HSE06 predicts that Cd4HgSTe4 in R3m, no. 160 has an electron effective mass m* of 0.08 m0.
LDA gives AgHfPtZn in I-4m2, no. 119 an average volume per atom of 16 Å3/atom.
HSE06 predicts that AgF6RbTi in P312, no. 149 has an average volume per atom of 20 Å3/atom.
PBEsol predicts that Rh2TiZn in P4/mmm, no. 123 has a lowest zone-centre optic mode frequency (negative when imaginary) of 142.1 cm⁻¹, a phonon contribution to the basal-plane electrical resistivity at 300 K of 13.81 uOhm cm, a phonon-limited electrical resistivity ρc at 300 K of 94.62 uOhm cm, an electron-phonon mass enhancement parameter λ of 0.093 and an electron MFP at 300 K of 23.85 nm.
PET-MAD-S 1.6 (machine-learned potential) gives Ag2Li2S4Ti in C222, no. 21 a formation enthalpy of -0.9 eV atom⁻¹.
PBEsol gives KO4TaTl2 in Cm, no. 8 ((001) plane strained biaxially by -1.5%) a strain energy Es of 1.544 meV atom⁻¹ and a mean biaxial stress (tension positive) of -0.804 GPa.
TM predicts that AsCaCu2Si in I4mm, no. 107 (with the lattice vectors of CaPd2SiAs) has a N(E) within ~0.2 eV of EF of 0.228 states/eV per atom.
RPA@r2SCAN gives LaO6SbZr in P312, no. 149 a formation enthalpy of -2.9 eV atom⁻¹.
PBEsol gives K3RbCdAs2 in R3m an average volume per atom of 38 Å3/atom.
MS-PBEl predicts that CuHfTa in P4/nmm, no. 129 has an average volume per atom of 17 Å3/atom.
PBEsol gives Hg3Te5Zn2 in I-4m2, no. 119 (under uniaxial strain of -1.2% in the [001] direction) an average volume per atom of 32 Å3/atom.
PBEsol gives AlLuNi4 in F-43m, no. 216 a lowest zone-centre optic mode frequency (negative when imaginary) of 98.58 cm⁻¹, an electron-phonon mass enhancement parameter λ of 0.332 and an electron MFP at 300 K of 4.115 nm.
PBEsol gives CsI2K2ORb in I4mm, no. 107 a formation enthalpy of -1.4 eV atom⁻¹.
GW (G0W0@PBEsol) gives AuAl in P-6m2 a calculated band gap of 0.0 eV. Measurements on AuAl (phase not stated) find a band gap of 0 eV (metallic, no gap).
WC predicts that CoMgMnNi in F-43m, no. 216 has an average volume per atom of 12 Å3/atom.
r²SCAN predicts that GaSi5 in P-3m1, no. 164 has a N(E) within ~0.2 eV of EF of 0.398 states/eV per atom, a direction-averaged ωp of 13.57 eV, an unscreened plasma energy in the basal plane of 14.32 eV, a c-axis unscreened plasma energy of 11.94 eV, a ⟨ρλ⟩ (orientational average) of 4.452 10⁻¹⁶ Ω m² and an ab-plane ρ × λ of 4.032 10⁻¹⁶ Ω m².